First-principles data

HfGe₃Si₂N₈ in Pm was studied in LDA (remark: doubtful: it includes the strain energy of another functional's geometry), where its formation energy equals -0.87 eV per atom.
YAlBN₃ in P3̄m1 was studied in rVV10, where its formation energy equals -0.07 eV per atom.
Within AM05, GaAl6NAs6 in Cm is found to have a formation energy of -0.43 eV per atom.
Within PBEsol, a sheet of CdBr2 is found to have a formation energy of -0.99 eV per atom.
Within PBEsol, PbOsPAs in P3m1 is found to have a formation energy of 0.26 eV per atom.
Within r²SCAN+D3(BJ), Al₈Se₅S₃ in P3m1 (remark: doubtful: it includes the strain energy of another functional's geometry) is found to have a formation energy of -0.90 eV per atom.
HgSbSe₂ in P3m1 was studied in AM05, where its formation energy equals 0.02 eV per atom.
Within PBE, Sn₂S₃Te in R3̄m is found to have a formation energy of -0.38 eV per atom.
Within RPBE, a nanosheet of Sn₂SSe is found to have a formation energy of -0.41 eV per atom.
TiNb₂CN₂ in I4mm was studied in r2SCAN (remark: doubtful: it includes the strain energy of another functional's geometry), where its formation energy equals -1.27 eV per atom.
cobalt magnesium aluminum oxide (CoMgAl₄O₈) in F4̄3m was studied in AM05 (remark: doubtful: it includes the strain energy of another functional's geometry), where its formation energy equals -2.64 eV per atom.
Within PBE+U, Mn₃Co₃B₄O₁₂ in R3 is found to have a formation energy of -2.21 eV per atom.
Within PBE, the Ce-Rh-Cd-In compound CeRhCd₂In₃ in P4̄m2 (remark: doubtful: it includes the strain energy of another functional's geometry) is found to have a formation energy of -0.34 eV per atom.
Within r2SCAN, rock-salt VO (remark: not the ground state; doubtful) is found to have a formation energy of -1.66 eV per atom. As measured, it has a formation enthalpy of -432 kJ/mol (face-centred cubic, NaCl type, 298 K).
Cd₂Sn₂STe₃ in Pmmm was studied in PBE (remark: doubtful: it includes the strain energy of another functional's geometry), where its formation energy equals -0.29 eV per atom.
Si₅GeN₈ in Pm was studied in r2SCAN (remark: doubtful: it includes the strain energy of another functional's geometry), where its formation energy equals -1.12 eV per atom.
Within PBE+U, sodium chromium gallium oxide (NaCrGa₄O₈) in Pmna is found to have a formation energy of -2.23 eV per atom.
potassium lithium zirconium sulfide (KLiZrS₃) in Cmcm was studied in PBE, where its formation energy equals -1.50 eV per atom.
TiSiC₂ in R3m was studied in PET-OMAD-S+D3(BJ) (machine-learned potential), where its formation energy equals -0.06 eV per atom.
Within r2SCAN, chalcopyrite CdSnAs₂ (remark: doubtful: it includes the strain energy of another functional's geometry) is found to have a formation energy of -0.20 eV per atom. Experiment gives it a formation enthalpy of -60.7 kJ/mol.
In₂Ga₂SbBi₃ in Pm was studied in optB88-vdW, where its formation energy equals 0.04 eV per atom.
Ag2CuSn in Pmm2 was studied in PBE, where its formation energy equals 0.06 eV per atom.
Within PBEsol, tungsten molybdenum sulfide (WMoS₆) in Amm2 is found to have a formation energy of -0.09 eV per atom.
yttrium indium aluminum nitride (Y₂InAl₂N₅) in R3m was studied in r2SCAN, where its formation energy equals -1.10 eV per atom.